{"formula": "the reaction Ru(acac)2(CO)2* → Ru(CH3C(O)CHC(CH2)O)(acac)(CO)2* + H* on Ru(0001) precovered with 4.4 C2H5 per nm²", "case": "1.59 nm² cell, acac: acetylacetonate", "xc": "RPBE//rev-vdW-DF2", "remark": "the layer rearranges into a higher form than its reference, and a lower one may exist; the search may have missed a lower arrangement of the layer; any barrier to entering the layer is left out; the top lies below the separated reactants or products", "energy of the transition state relative to the gas-phase reactant [eV]": 3.27}
{"formula": "reaction HI* → H* + I* on Rh(111) precovered with 1.3 hfac per nm²", "case": "1.57 nm² cell, hfac: hexafluoroacetylacetonate", "xc": "rev-vdW-DF2", "remark": "this method missed its lab check on clean surfaces' barriers; any barrier to entering the layer is left out; the saddle is mainly another motion than the bond's breaking", "energy of the transition state relative to the gas-phase reactant [eV]": -0.96}
{"formula": "dissociation SiH3N(CH3)2* → SiH2N(CH3)2* + H* on the mixed Ru/Si-terminated RuSi(110) surface (CsCl structure) precovered with 6.2 CO per nm²", "case": "surface cell area 0.97 nm²", "xc": "rev-vdW-DF2", "remark": "this method missed its lab check on clean surfaces' barriers; the surface itself rearranges", "energy of the transition state relative to the gas-phase reactant [eV]": -0.85, "energy of the transition state less that on the clean surface, both relative to the gas [eV]": 1.12}
{"formula": "the reaction NiCp(NO)* → Ni(NO)* + (Cp)* on Ni/Si-terminated NiSi(111) precovered with 2.6 Si per nm²", "case": "1.16 nm² cell", "xc": "rev-vdW-DF2", "remark": "this method missed its lab check on clean surfaces' barriers; the path may rise further; only an estimate, as no saddle converged", "energy of the transition state relative to the gas-phase reactant [eV]": -0.91}
{"formula": "*CF3CHO → *CF3CO + *H on Ir(111) predosed with iodine to 2.9 atoms nm⁻²", "case": "surface cell area 1.03 nm²", "xc": "RPBE//rev-vdW-DF2", "remark": "any barrier to entering the layer is left out; only an estimate, as no saddle converged", "energy of the transition state relative to the gas-phase reactant [eV]": 0.07}
{"formula": "elementary step CH3CH2OH(ad) → CH3CHOH(ad) + H(ad) on acac-modified Mo(110) (ligand density 2.3 nm⁻²)", "case": "1.75 nm² cell, acac: acetylacetonate", "xc": "optB88-vdW//rev-vdW-DF2", "remark": "the same calculation in rev-vdW-DF2 missed its lab check on clean surfaces' barriers; the layer has a lower arrangement that the search missed; any barrier to entering the layer is left out", "energy of the transition state relative to the gas-phase reactant [eV]": 0.24}
{"formula": "elementary step Al(C2H5)3* → Al(C2H5)2* + C2H5* on Al3Sc(111) (Al/Sc termination) precovered with 6.9 Br per nm²", "case": "surface cell area 1.16 nm²", "xc": "RPBE//rev-vdW-DF2", "energy of the transition state relative to the gas-phase reactant [eV]": 1.49}
{"formula": "reaction Si(CH3)3(OCH(CH2N(CH3)2)(CH3))* → Si(CH3)2(OCH(CH2N(CH3)2)(CH3))* + CH3* on Cu(111)", "xc": "RPBE//rev-vdW-DF2", "energy of the transition state relative to the gas-phase reactant [eV]": 3.20}